Relaxed structures from a DFT study of these cases:
- an O vacancy with 2 N in place of 2 O beside it near the interface of amorphous Al2O3 on amorphous SiO2
- an O vacancy near the interface of amorphous Al2O3 on amorphous SiO2

They can include metastable forms and reference structures, such as a clean host or a free molecule. Learned potentials proposed many of the starting structures, and made any amorphous part.

A periodic cell (Al52N2O145Si35, charge +1, net moment 1 μB), relaxed in r2SCAN:
234
Lattice="11 0 0 0 11 0 0 0 24.3453" pbc="T T T"
Al 2.376 8.444 0.031
Al 5.359 1.052 0.109
Al 2.487 2.942 0.133
O 2.881 6.376 0.206
Si 7.111 7.466 0.233
O 1.027 1.988 0.339
O 4.174 8.771 0.33
Si 8.896 5.212 0.414
O 4.074 2.208 0.491
Al 5.995 4.861 0.576
O 2.336 10.337 0.572
Al 0.824 0.253 0.73
Al 10.511 2.861 0.825
O 7.648 4.397 1.14
O 9.46 1.565 1.163
O 6.057 6.59 1.17
Al 9.843 7.806 1.201
O 8.083 8.357 1.23
Al 3.801 10.091 1.567
O 5.131 0.239 1.714
O 9.526 6.092 1.662
O 1.859 8.034 1.687
O 2.62 3.726 1.77
Al 2.379 6.356 1.933
O 5.431 4.155 2.071
Al 4.167 2.992 2.163
O 10.912 3.593 2.389
Al 8.506 1.311 2.542
O 0.6 10.909 2.491
O 10.5 8.584 2.568
Al 7.408 9.145 2.805
Al 1.246 9.239 2.844
O 7.494 10.884 2.754
Al 5.43 6.814 2.905
Al 7.129 4.151 2.989
Al 10.314 5.193 2.995
O 1.19 5.582 2.975
O 5.814 8.493 2.974
O 7.088 2.317 3.09
O 3.049 9.939 3.145
Al 5.926 0.904 3.238
Al 1.507 3.727 3.203
O 3.686 6.473 3.183
O 4.409 2.034 3.617
O 8.754 4.42 3.709
Al 0.31 0.906 3.905
O 1.633 2.042 3.921
O 6.354 5.646 3.932
O 9.599 1.412 3.951
O 8.391 8.479 4.09
O 10.148 6.334 4.323
Al 10.175 8.061 4.294
O 2.773 4.109 4.442
O 0.929 8.606 4.489
O 5.547 10.877 4.65
Al 3.864 10.315 4.652
Al 3.026 5.8 4.771
Al 3.16 2.37 4.972
Al 9.409 2.47 5.354
O 10.86 3.448 5.371
Al 9.132 5.266 5.354
O 3.475 8.789 5.499
O 0.225 10.937 5.457
O 2.994 0.561 5.583
Al 6.219 5.979 5.748
Al 7.858 8.275 5.777
O 4.386 5.802 5.861
Al 1.808 8.358 5.938
O 7.99 6.456 6.009
O 8.394 3.719 6.084
O 1.973 6.625 6.137
O 6.093 7.776 6.132
O 9.826 8.425 6.217
O 7.929 10.083 6.165
Al 6.431 0.064 6.257
Al 9.668 10.492 6.441
Al 1.597 0.182 6.558
O 6.52 1.718 6.597
O 9.501 1.318 6.7
O 3.526 2.993 6.683
O 10.293 5.591 6.751
Al 4.623 8.458 6.754
Al 10.989 4.036 6.985
O 6.097 4.627 7.005
Al 7.117 3.203 7.13
O 5.326 10.028 7.105
Al 4.345 4.567 7.266
O 1.655 9.546 7.332
Al 9.84 7.06 7.628
O 1.269 1.484 7.684
O 1.55 4.274 7.682
Al 1.847 5.988 7.85
Al 2.509 2.826 8.217
Al 10.502 1.425 8.268
O 10.057 10.611 8.252
O 10.165 3.208 8.357
O 3.537 5.835 8.379
O 3.926 8.614 8.425
O 0.489 7.046 8.476
O 8.8 8.304 8.63
O 8.755 5.851 8.766
Al 5.548 9.563 8.823
O 7.07 10.607 8.825
O 7.437 3.371 8.928
O 4.302 3.583 8.988
Al 2.407 9.337 8.977
Al 8.664 9.995 9.137
Al 9.015 4.184 9.283
Al 7.776 7.142 9.433
O 6.221 8.001 9.638
Al 5.896 3.618 9.813
O 4.945 10.882 9.805
O 1.929 2.706 9.924
O 2.412 10.772 10.002
Al 3.743 5.294 10.142
N 10.823 0.992 10.238
O 1.689 5.457 10.203
Al 0.66 6.917 10.258
O 1.912 8.204 10.322
O 5.635 5.247 10.44
Al 6.59 0.356 10.489
Al 1.68 1.199 10.813
O 9.764 4.154 10.876
N 8.378 10.691 10.869
O 6.173 2.257 11.002
O 7.774 6.772 11.145
O 4.008 6.854 11.126
Al 1.494 3.948 11.244
Al 5.861 6.96 11.235
O 10.289 7.441 11.165
Al 3.97 10.681 11.225
Si 9.689 0.44 11.387
O 3.31 4.117 11.638
Si 2.899 7.918 11.657
O 5.708 10.862 12.006
O 3.097 0.963 12.079
Si 9.044 7.139 12.142
O 3.578 9.256 12.087
O 0.89 2.308 12.156
O 7.62 3.957 12.267
Si 9.193 4.332 12.389
Si 6.504 2.864 12.551
O 0.907 4.824 12.664
O 1.896 7.257 12.712
O 6.019 7.73 12.814
O 10.041 0.722 12.899
O 9.303 5.806 13.007
O 8.571 8.304 13.144
O 5.297 3.687 13.226
Si 3.707 3.981 13.231
O 6.967 1.593 13.438
Si 10.822 2.098 13.4
O 9.759 3.272 13.442
Si 6.08 0.214 13.541
Si 1.647 5.896 13.589
Si 3.234 1.111 13.725
Si 7.072 8.389 13.838
O 3.038 2.696 13.977
O 3.139 5.296 13.986
O 4.673 0.599 14.238
O 6.84 9.98 14.185
O 2.115 0.196 14.427
O 0.74 6.326 14.82
O 0.251 1.838 14.909
O 7.08 7.683 15.286
Si 1.101 0.649 15.621
O 0.191 10.445 16.131
Si 0.028 6.503 16.247
O 10.434 8.003 16.412
O 9.818 5.445 16.454
O 1.959 1.274 16.805
Si 6.881 7.806 16.889
Si 10.702 9.363 17.244
O 5.424 7.202 17.251
O 7.068 9.39 17.333
O 1.156 6.246 17.358
O 8.183 1.156 17.605
O 7.845 6.727 17.609
O 1.683 3.684 17.701
Si 8.873 5.5 17.783
O 8.229 3.992 17.942
O 3.187 8.194 17.854
O 9.431 9.921 18.042
Si 1.901 2.159 18.145
Si 7.962 10.563 18.094
Si 1.876 5.171 18.307
O 3.445 5.591 18.304
Si 4.227 7.026 18.291
O 0.768 9.082 18.402
Si 8.041 2.5 18.586
O 3.307 2.003 18.931
Si 2.267 8.97 18.922
O 9.79 6.008 19.022
O 0.76 1.54 19.144
O 2.845 10.446 19.106
O 6.544 2.281 19.2
O 7.3 10.768 19.572
O 1.141 5.158 19.758
O 4.712 7.253 19.838
Si 3.374 0.716 19.922
O 9.081 2.411 19.853
Si 6.372 0.978 20.169
O 4.876 0.436 20.32
Si 10.698 5.673 20.324
O 2.339 8.136 20.311
Si 0.787 1.294 20.769
Si 3.661 7.548 21.048
O 9.73 4.657 21.128
O 2.345 0.995 21.165
Si 9.671 3.073 21.227
O 10.807 0.139 21.303
O 0.034 6.784 21.41
O 0.218 2.631 21.46
O 6.715 1.447 21.647
O 3.361 6.238 21.927
O 4.301 8.678 22.013
O 9.915 8.917 22.117
O 8.801 2.647 22.515
Si 0.034 7.848 22.607
Si 10.021 10.454 22.56
O 8.54 0.051 22.808
Si 7.759 1.46 22.86
O 1.53 8.381 22.899
O 2.48 4.108 23.248
Si 3.424 5.401 23.303
Si 5.042 9.205 23.316
O 5.126 10.779 23.339
O 6.449 8.409 23.493
O 4.957 4.944 23.594
O 7.997 6.282 23.875
O 10.785 10.494 23.969
O 10.527 7.346 24.062
O 6.9 1.766 24.194
O 10.008 4.24 24.22

A periodic cell (Al52N2O145Si35, charge -1, net moment 1 μB), relaxed in r2SCAN:
234
Lattice="11 0 0 0 11 0 0 0 24.3453" pbc="T T T"
Al 2.359 8.706 0.019
Al 2.523 2.913 0.121
Al 5.347 0.977 0.151
Si 7.132 7.402 0.176
O 2.984 6.156 0.255
O 4.182 8.658 0.258
O 1.051 1.981 0.357
Si 8.909 5.16 0.407
O 4.092 2.161 0.504
Al 6.009 4.791 0.56
O 2.535 10.389 0.653
Al 1 0.259 0.804
Al 10.522 2.821 0.862
O 7.659 4.353 1.126
O 6.082 6.539 1.128
O 9.425 1.564 1.173
Al 9.837 7.786 1.208
O 8.07 8.343 1.159
O 9.528 6.068 1.64
O 1.861 8.05 1.596
O 5.179 0.196 1.758
O 2.628 3.672 1.752
Al 4.121 9.774 1.757
Al 2.369 6.364 1.877
O 5.428 4.119 2.058
Al 4.166 2.949 2.176
O 10.897 3.562 2.419
O 0.667 10.889 2.518
Al 8.509 1.298 2.578
O 5.622 8.602 2.642
O 10.506 8.569 2.57
Al 7.344 9.134 2.729
Al 5.382 6.825 2.831
O 7.502 10.862 2.784
O 1.171 5.573 2.883
Al 1.292 9.205 2.863
Al 7.115 4.147 2.994
Al 10.298 5.175 2.996
O 7.083 2.304 3.1
Al 1.52 3.725 3.166
O 3.65 6.519 3.159
O 3.095 9.825 3.192
Al 5.922 0.903 3.286
O 4.418 2.024 3.644
O 8.727 4.444 3.683
Al 0.335 0.906 3.935
O 1.655 2.047 3.888
O 6.312 5.694 3.867
O 8.233 8.273 3.935
O 9.609 1.375 3.963
Al 10.18 8.004 4.272
O 2.763 4.129 4.398
O 10.186 6.268 4.356
O 1.009 8.506 4.459
Al 3.829 10.307 4.705
O 5.52 10.81 4.655
Al 2.994 5.817 4.762
Al 3.133 2.39 4.995
Al 9.116 5.192 5.373
O 0.295 10.895 5.418
Al 9.391 2.32 5.461
O 10.853 3.259 5.511
O 3 0.576 5.6
O 3.534 8.828 5.641
Al 6.183 5.984 5.715
Al 7.89 8.224 5.703
O 4.357 5.8 5.821
O 8.354 3.627 6.049
O 7.966 6.396 5.981
O 6.079 7.781 6.049
Al 1.833 8.339 5.966
O 9.785 8.519 5.952
O 7.919 10.053 5.992
O 1.924 6.593 6.116
Al 6.486 0.039 6.2
Al 9.67 10.348 6.357
O 6.524 1.696 6.508
Al 1.6 0.159 6.579
O 9.482 1.131 6.729
O 3.463 3.033 6.68
O 10.245 5.425 6.787
O 6.04 4.616 6.944
Al 4.741 8.545 6.883
Al 7.052 3.196 7.131
Al 10.858 3.836 7.154
Al 4.286 4.601 7.26
O 5.651 9.993 7.292
O 1.689 9.517 7.353
O 1.279 1.451 7.686
O 1.44 4.215 7.763
Al 1.751 5.925 7.808
Al 9.703 6.573 7.961
O 10.112 10.32 8.098
Al 2.466 2.819 8.276
O 3.448 5.892 8.337
Al 10.524 1.151 8.352
O 10.038 2.929 8.446
O 0.402 6.888 8.539
O 4.017 8.746 8.517
O 8.788 8.019 8.615
O 7.158 3.245 8.915
O 8.577 5.54 8.87
O 4.165 3.65 8.975
Al 2.462 9.404 9.002
Al 5.743 9.565 9.03
Al 9.019 9.661 9.278
Al 7.664 6.892 9.447
O 7.378 10.216 9.483
O 6.163 7.849 9.626
O 5.154 0.144 9.687
Al 8.827 3.243 9.716
Al 5.72 3.648 9.852
O 2.605 10.877 9.923
O 1.915 2.716 9.986
N 10.976 0.741 10.134
Al 3.639 5.345 10.148
O 1.728 5.453 10.268
Al 0.68 6.886 10.302
O 1.883 8.247 10.306
O 5.55 5.294 10.419
Al 6.739 0.686 10.453
N 8.355 1.559 10.532
Al 1.616 1.17 10.806
O 9.826 4.078 10.962
Si 9.626 0.602 11.066
Al 4.096 10.862 11.08
O 5.821 2.486 11.184
O 7.732 6.753 11.197
O 3.963 6.879 11.151
O 10.28 7.399 11.174
Al 1.459 3.914 11.319
Al 5.81 6.965 11.251
Si 2.921 8.026 11.623
O 3.29 4.145 11.724
O 3.72 9.35 11.868
O 5.884 10.968 11.925
O 3.113 0.982 12.063
Si 9.027 7.102 12.145
O 0.902 2.304 12.255
O 7.607 4.031 12.28
Si 9.206 4.302 12.442
Si 6.416 3.034 12.629
O 9.93 0.66 12.681
O 0.879 4.944 12.657
O 1.958 7.402 12.756
O 5.984 7.804 12.805
O 9.304 5.797 13.047
O 8.568 8.313 13.114
Si 10.687 1.961 13.314
Si 3.696 4.055 13.305
O 5.309 3.946 13.396
Si 6.121 0.3 13.489
O 6.866 1.753 13.529
O 9.735 3.236 13.512
Si 1.629 6.005 13.57
Si 3.253 1.127 13.69
Si 7.072 8.46 13.786
O 3.121 2.706 14.029
O 3.058 5.346 14.067
O 6.894 10.058 14.138
O 4.673 0.529 14.17
O 2.16 0.218 14.45
O 0.055 1.602 14.844
O 0.676 6.463 14.779
O 7.069 7.742 15.242
Si 1.06 0.593 15.574
O 0.333 10.285 16.141
Si 10.976 6.522 16.208
O 9.805 5.421 16.447
O 10.304 7.973 16.481
O 1.78 1.323 16.803
Si 6.879 7.847 16.832
O 5.402 7.307 17.22
O 1.137 6.285 17.297
Si 10.703 9.323 17.267
O 7.114 9.42 17.292
O 8.156 1.206 17.606
O 7.795 6.726 17.56
O 1.724 3.746 17.688
Si 8.846 5.524 17.76
O 3.209 8.335 17.918
O 8.192 4.025 17.974
O 9.471 10.02 18.025
Si 1.868 2.21 18.121
Si 7.978 10.599 18.057
Si 1.869 5.243 18.264
O 3.426 5.695 18.264
Si 4.226 7.119 18.279
O 0.709 8.971 18.469
Si 8.023 2.528 18.606
O 3.311 1.962 18.819
O 9.756 6.07 18.995
Si 2.206 8.973 19.008
O 0.762 1.718 19.225
O 6.547 2.287 19.267
O 2.634 10.48 19.316
O 7.296 10.751 19.531
O 1.124 5.236 19.716
O 4.738 7.254 19.828
Si 3.349 0.777 19.927
O 9.08 2.438 19.858
O 4.854 0.416 20.244
Si 6.368 0.932 20.165
Si 10.682 5.746 20.287
O 2.335 8.045 20.328
Si 0.829 1.418 20.834
Si 3.687 7.508 21.05
O 9.737 4.714 21.087
O 2.421 1.257 21.192
Si 9.591 3.143 21.243
O 0.029 0.12 21.341
O 10.993 6.859 21.381
O 0.09 2.627 21.602
O 6.722 1.252 21.672
O 3.431 6.209 21.951
O 4.305 8.697 21.954
O 9.95 9.006 22.176
O 8.563 2.852 22.45
Si 0.039 7.881 22.619
Si 10.188 10.532 22.614
O 8.777 0.268 22.851
Si 7.752 1.511 22.871
O 1.555 8.378 22.901
O 2.572 4.002 23.164
Si 3.5 5.309 23.299
Si 5.063 9.138 23.279
O 6.457 8.309 23.408
O 5.193 10.702 23.365
O 5.051 4.852 23.519
O 8.036 6.225 23.839
O 10.977 10.494 24.012
O 10.524 7.358 24.055
O 6.868 1.739 24.195
O 10.032 4.189 24.225

A periodic cell (Al52N2O145Si35, charge +2), relaxed in r2SCAN:
234
Lattice="11 0 0 0 11 0 0 0 24.3453" pbc="T T T"
Al 5.392 0.97 0.101
Al 2.535 2.882 0.107
O 2.906 6.32 0.155
Si 7.147 7.367 0.212
O 4.211 8.677 0.32
O 1.081 1.93 0.365
Si 8.931 5.109 0.393
O 4.103 2.12 0.489
Al 6.039 4.767 0.564
O 2.381 10.259 0.567
Al 0.885 0.189 0.726
Al 10.55 2.771 0.839
O 7.691 4.304 1.143
O 9.486 1.498 1.204
O 6.101 6.499 1.169
Al 9.878 7.725 1.165
O 8.117 8.27 1.204
O 9.577 6.006 1.628
Al 3.842 9.994 1.55
O 5.162 0.158 1.721
O 2.688 3.681 1.748
O 1.905 7.96 1.664
Al 2.427 6.28 1.893
O 5.475 4.067 2.072
Al 4.213 2.898 2.152
O 10.951 3.508 2.406
O 0.624 10.833 2.484
Al 8.526 1.219 2.567
O 10.553 8.47 2.551
Al 7.449 9.039 2.777
Al 1.28 9.165 2.816
O 7.513 10.784 2.784
O 1.237 5.51 2.939
Al 5.476 6.728 2.896
Al 7.167 4.055 2.976
Al 10.355 5.116 2.965
O 5.849 8.411 2.978
O 7.106 2.222 3.11
O 3.085 9.857 3.136
Al 5.953 0.81 3.241
Al 1.566 3.653 3.155
O 3.727 6.392 3.163
O 4.432 1.948 3.629
O 8.789 4.343 3.69
Al 0.322 0.857 3.885
O 1.676 1.966 3.877
O 6.405 5.565 3.944
O 9.588 1.296 3.994
O 8.434 8.3 4.024
O 10.219 6.195 4.347
Al 10.241 7.925 4.264
O 2.771 4.034 4.454
O 1.001 8.527 4.473
Al 3.869 10.296 4.624
Al 3.05 5.725 4.736
O 5.566 10.803 4.704
Al 3.166 2.311 4.979
Al 9.156 5.1 5.326
O 0.243 10.864 5.425
Al 9.406 2.239 5.475
O 10.892 3.129 5.506
O 3.013 0.514 5.598
O 3.61 8.802 5.57
Al 6.241 5.88 5.745
Al 7.914 8.167 5.708
O 4.412 5.698 5.826
Al 1.921 8.31 5.903
O 8 9.975 6.039
O 8.376 3.558 6.075
O 8.07 6.343 6.066
O 2 6.575 6.104
O 6.155 7.68 6.111
O 9.845 8.274 6.152
Al 6.549 10.976 6.213
Al 9.726 10.286 6.418
Al 1.584 0.136 6.539
O 6.542 1.583 6.721
O 3.532 2.935 6.726
O 10.32 5.369 6.743
O 9.443 1.084 6.82
Al 4.793 8.499 6.796
O 6.096 4.558 7.046
Al 10.994 3.818 7.067
Al 7.094 3.114 7.164
Al 4.318 4.537 7.261
O 1.754 9.488 7.289
O 5.756 9.907 7.351
Al 9.718 6.826 7.498
O 1.273 1.421 7.692
O 1.543 4.208 7.724
Al 1.794 5.938 7.796
O 10.384 10.277 8.084
Al 10.508 1.189 8.303
Al 2.486 2.762 8.253
O 3.503 5.86 8.335
O 10.13 3.033 8.438
O 3.979 8.697 8.45
O 0.381 6.989 8.459
O 8.829 8.16 8.567
O 8.662 5.704 8.732
Al 2.434 9.396 8.939
O 7.363 3.266 8.983
Al 5.491 9.468 9.01
O 4.266 3.634 9.05
Al 8.969 4.049 9.312
Al 7.744 7.052 9.383
Al 10.022 9.16 9.376
O 6.253 8.026 9.67
Al 5.869 3.737 9.832
O 5.241 10.977 9.837
O 2.544 10.862 9.926
O 1.894 2.662 9.967
Al 3.69 5.308 10.107
N 10.77 0.807 10.171
O 1.703 5.417 10.152
Al 0.683 6.847 10.238
O 1.897 8.201 10.197
O 5.645 5.36 10.396
O 8.034 0.443 10.612
N 10.557 10.235 10.743
Al 6.409 0.862 10.834
Al 1.52 1.171 10.855
O 9.576 4.159 10.94
O 10.199 7.62 10.886
O 7.758 6.796 11.115
O 3.973 6.856 11.112
O 6.048 2.591 11.232
Al 3.941 10.804 11.183
Si 9.499 0.439 11.261
Al 1.49 3.905 11.264
Al 5.837 6.999 11.251
Si 2.872 7.961 11.559
O 3.285 4.153 11.681
O 3.654 9.272 11.884
Si 9.018 7.305 12.031
O 2.963 0.945 12.123
O 5.533 0.133 12.153
O 0.781 2.325 12.206
Si 9.171 4.494 12.476
O 0.818 4.955 12.518
O 7.57 4.213 12.594
O 1.787 7.354 12.571
O 9.55 1.052 12.725
Si 6.411 3.161 12.813
O 6.004 7.857 12.77
O 9.41 6.034 12.909
O 8.522 8.533 12.952
Si 3.586 4.096 13.3
Si 10.599 2.15 13.356
O 5.19 3.984 13.437
Si 1.496 6.013 13.507
O 6.766 1.808 13.63
O 9.82 3.526 13.563
Si 5.928 0.397 13.713
Si 3.084 1.164 13.772
Si 7.056 8.545 13.777
O 2.947 2.765 13.98
O 2.944 5.407 13.993
O 6.774 10.125 14.156
O 1.973 0.237 14.446
O 4.502 0.667 14.394
O 0.549 6.491 14.683
O 10.944 1.668 14.836
O 7.149 7.793 15.191
Si 0.906 0.631 15.617
Si 10.926 6.536 16.173
O 0.141 10.353 16.167
O 9.772 5.418 16.385
O 10.264 7.988 16.448
O 1.699 1.359 16.782
Si 6.895 7.859 16.806
O 5.398 7.34 17.129
O 1.151 6.289 17.173
Si 10.643 9.308 17.305
O 7.12 9.427 17.265
O 7.775 6.701 17.504
O 8.17 1.168 17.605
O 1.728 3.772 17.618
Si 8.825 5.496 17.718
O 8.185 3.994 17.92
O 3.235 8.382 17.89
Si 1.832 2.251 18.109
O 9.436 9.945 18.143
Si 7.963 10.581 18.101
Si 1.88 5.274 18.183
O 3.433 5.734 18.174
Si 4.241 7.151 18.222
O 0.724 8.923 18.415
Si 8.005 2.51 18.585
O 3.277 1.979 18.783
O 9.753 6.053 18.928
Si 2.213 8.989 18.981
O 0.72 1.783 19.209
O 6.512 2.276 19.205
O 2.559 10.519 19.266
O 1.139 5.28 19.631
O 7.248 10.755 19.551
O 9.04 2.433 19.849
O 4.761 7.258 19.773
Si 3.304 0.794 19.894
Si 6.307 0.951 20.141
O 4.804 0.404 20.203
Si 10.69 5.751 20.22
O 2.374 8.076 20.309
Si 0.79 1.409 20.808
O 9.774 4.708 21.035
Si 3.716 7.489 21.005
O 2.384 1.273 21.164
Si 9.569 3.148 21.221
O 0.011 0.076 21.261
O 10.995 6.87 21.306
O 0.035 2.576 21.626
O 6.607 1.344 21.651
O 3.434 6.163 21.876
O 4.333 8.603 22.003
O 9.899 8.971 22.124
O 8.513 2.904 22.42
Si 10.117 10.514 22.51
Si 0.013 7.867 22.561
O 8.713 0.288 22.676
Si 7.716 1.543 22.792
O 1.522 8.35 22.886
O 2.521 4.043 23.219
Si 3.468 5.335 23.261
Si 5.08 9.113 23.307
O 5.164 10.684 23.353
O 6.485 8.311 23.474
O 4.99 4.871 23.593
O 8.018 6.169 23.86
O 10.825 10.501 23.949
O 10.504 7.3 23.995
O 6.909 1.727 24.181
O 10.048 4.132 24.215
Al 2.409 8.357 24.341

A periodic cell (Al52N2O145Si35, charge +1, net moment 1 μB), relaxed in r2SCAN:
234
Lattice="11 0 0 0 11 0 0 0 24.3453" pbc="T T T"
Al 2.411 8.371 0.007
Al 5.378 0.974 0.117
Al 2.53 2.894 0.123
O 2.899 6.327 0.17
Si 7.146 7.385 0.212
O 4.215 8.674 0.331
O 1.078 1.937 0.352
Si 8.921 5.122 0.384
O 4.099 2.134 0.498
Al 6.024 4.786 0.567
O 2.401 10.267 0.564
Al 0.903 0.196 0.71
Al 10.545 2.783 0.823
O 7.676 4.318 1.125
O 9.467 1.516 1.171
O 6.096 6.517 1.163
Al 9.872 7.736 1.185
O 8.113 8.288 1.206
O 9.565 6.015 1.619
Al 3.853 9.988 1.573
O 5.158 0.169 1.735
O 1.907 7.981 1.674
O 2.677 3.69 1.756
Al 2.418 6.298 1.908
O 5.465 4.082 2.069
Al 4.202 2.915 2.166
O 10.95 3.515 2.384
Al 8.521 1.246 2.547
O 0.635 10.853 2.464
O 10.55 8.502 2.554
Al 7.438 9.069 2.778
Al 1.28 9.183 2.829
O 7.51 10.813 2.777
O 1.217 5.521 2.925
Al 5.468 6.755 2.895
O 5.829 8.445 2.941
Al 7.158 4.081 2.975
Al 10.347 5.122 2.955
O 7.103 2.245 3.104
Al 1.553 3.676 3.171
O 3.721 6.414 3.169
O 3.083 9.878 3.15
Al 5.952 0.832 3.256
O 4.434 1.965 3.636
O 8.787 4.353 3.668
Al 0.338 0.88 3.862
O 1.683 1.99 3.881
O 6.401 5.59 3.921
O 9.607 1.335 3.956
O 8.424 8.352 4.026
O 10.193 6.235 4.3
Al 10.232 7.961 4.276
O 2.778 4.061 4.446
O 1.004 8.541 4.478
Al 3.865 10.321 4.644
O 5.565 10.831 4.72
Al 3.071 5.745 4.761
Al 3.172 2.335 4.994
Al 9.153 5.154 5.311
Al 9.413 2.35 5.394
O 10.877 3.289 5.401
O 0.263 10.898 5.391
O 3.005 0.535 5.608
O 3.609 8.827 5.579
Al 6.259 5.911 5.741
Al 7.924 8.202 5.722
O 4.437 5.716 5.828
Al 1.921 8.331 5.916
O 8.356 3.617 6.033
O 8.049 6.376 6.019
O 8.003 10.03 6.039
O 2.031 6.597 6.106
O 6.15 7.722 6.077
O 9.846 8.313 6.137
Al 6.538 0.011 6.246
Al 9.721 10.415 6.344
Al 1.573 0.154 6.561
O 9.469 1.207 6.74
O 3.564 2.962 6.709
O 10.325 5.459 6.694
O 6.549 1.618 6.751
Al 4.794 8.512 6.804
Al 0.022 3.921 6.996
O 6.125 4.587 7.034
Al 7.13 3.15 7.179
Al 4.362 4.552 7.276
O 1.75 9.501 7.301
O 5.765 9.909 7.368
Al 9.79 6.882 7.535
O 1.28 1.505 7.635
O 1.578 4.248 7.671
Al 1.859 5.963 7.817
O 10.405 10.417 7.983
Al 2.509 2.802 8.239
Al 10.513 1.343 8.278
O 10.131 3.167 8.343
O 3.56 5.876 8.341
O 0.45 6.981 8.444
O 8.87 8.197 8.545
O 3.977 8.688 8.454
O 8.72 5.765 8.74
O 7.393 3.329 8.99
O 4.297 3.639 9.026
Al 2.416 9.365 8.969
Al 5.494 9.447 9.031
Al 9.003 4.106 9.331
Al 9.857 9.43 9.258
Al 7.843 7.104 9.464
O 6.304 8.029 9.689
O 5.224 10.977 9.809
O 1.952 2.695 9.949
Al 5.885 3.723 9.851
O 2.522 10.857 9.907
N 10.739 1.031 10.091
Al 3.714 5.309 10.131
O 1.759 5.411 10.151
Al 0.689 6.819 10.232
O 1.898 8.182 10.249
O 5.642 5.333 10.434
O 8.058 0.566 10.464
Al 6.436 0.829 10.797
Al 1.476 1.196 10.78
N 10.116 9.789 10.944
O 9.62 4.173 10.953
Si 9.558 0.363 11.107
O 4.001 6.861 11.114
O 10.262 7.194 11.088
O 5.976 2.532 11.215
O 7.765 6.764 11.172
Al 3.943 10.812 11.154
Al 1.51 3.905 11.281
Al 5.867 6.972 11.274
Si 2.9 7.953 11.594
O 3.303 4.145 11.713
O 3.679 9.28 11.856
O 5.589 0.054 12.117
O 2.989 0.949 12.098
Si 9.048 7.163 12.149
O 0.822 2.315 12.194
O 7.562 4.083 12.499
Si 9.157 4.406 12.494
O 0.85 4.96 12.54
O 9.587 0.972 12.604
O 1.912 7.363 12.699
Si 6.39 3.078 12.788
O 5.998 7.815 12.805
O 9.263 5.892 13.101
O 8.55 8.396 13.069
Si 10.592 2.05 13.279
Si 3.601 4.05 13.33
O 9.814 3.416 13.55
O 5.207 3.921 13.461
Si 1.539 5.995 13.541
O 6.777 1.739 13.61
Si 5.956 0.32 13.678
Si 3.11 1.12 13.742
Si 7.071 8.476 13.808
O 2.969 2.712 14.004
O 2.961 5.343 14.059
O 6.795 10.064 14.173
O 2.016 0.18 14.436
O 4.526 0.6 14.351
O 0.565 6.455 14.713
O 10.929 1.55 14.765
O 7.105 7.744 15.24
Si 0.919 0.576 15.568
Si 10.918 6.51 16.183
O 0.194 10.294 16.169
O 9.761 5.399 16.418
O 10.244 7.957 16.466
O 1.668 1.354 16.74
Si 6.868 7.834 16.839
O 1.126 6.279 17.214
O 5.375 7.305 17.171
Si 10.635 9.285 17.3
O 7.087 9.405 17.3
O 8.139 1.162 17.61
O 1.7 3.757 17.619
O 7.759 6.693 17.557
Si 8.814 5.491 17.744
O 8.168 3.99 17.946
O 3.194 8.337 17.898
Si 1.809 2.225 18.071
O 9.424 9.952 18.111
Si 7.944 10.57 18.099
Si 1.853 5.248 18.204
O 3.41 5.7 18.217
Si 4.211 7.12 18.247
O 0.684 8.903 18.449
Si 7.988 2.501 18.591
O 3.258 1.954 18.747
O 9.74 6.044 18.962
Si 2.182 8.968 18.984
O 0.703 1.754 19.181
O 6.498 2.273 19.223
O 2.556 10.496 19.241
O 7.247 10.75 19.562
O 1.118 5.24 19.658
O 4.733 7.254 19.796
Si 3.292 0.778 19.864
O 9.03 2.416 19.853
Si 6.298 0.941 20.148
O 4.791 0.4 20.193
Si 10.677 5.728 20.247
O 2.35 8.082 20.329
Si 0.777 1.396 20.78
Si 3.691 7.497 21.024
O 2.37 1.255 21.134
O 9.745 4.693 21.058
O 10.985 0.073 21.238
Si 9.561 3.128 21.223
O -0.001 6.835 21.343
O 0.039 2.571 21.603
O 6.595 1.325 21.662
O 3.409 6.171 21.892
O 4.321 8.608 22.017
O 9.913 8.959 22.118
O 8.52 2.863 22.429
Si 10.115 10.505 22.5
Si 0.022 7.86 22.576
O 8.695 0.248 22.68
Si 7.709 1.513 22.801
O 1.53 8.349 22.894
O 2.51 4.051 23.23
Si 3.453 5.344 23.275
Si 5.073 9.121 23.316
O 5.144 10.692 23.363
O 6.485 8.332 23.473
O 4.979 4.883 23.591
O 8.018 6.194 23.851
O 10.845 10.516 23.926
O 10.513 7.322 24.017
O 6.904 1.708 24.189
O 10.037 4.147 24.2
